Formula & Case & Theory & Remark & Core-level Zr 3d5/2 binding-energy shift (relative to the substrate's own line) [eV] & Initial-state part of the Zr 3d5/2 shift (relative to the substrate's own line) [eV] & Final-state (screening) part of the Zr 3d5/2 shift (relative to the substrate's own line) [eV] \\
\hline
monoclinic ZrO$_2$(-111) hydroxylated to 4.5 bridged OH groups/nm² & surface Zr atom (bonded to 6 O, and to O of the adsorbate; 1.6 Å below the adsorbate-free surface's top heavy atom) beside the adsorbed product of the step O-Hf(C5H5)(NMe2)2* + H2O → O-Hf(C5H5)(NMe2)(OH)* + HNMe2 (earlier: HfCp(NMe2)3 binds at O-H and loses NMe2 as HNMe2), coverage 0.75 per nm² & r²SCAN ΔSCF on r²SCAN+rVV10 geometries & its lab check passed, but had no case like this; the product may have lower forms; less sure for a transition metal in a compound & 0.01 & -0.07 & 0.08 \\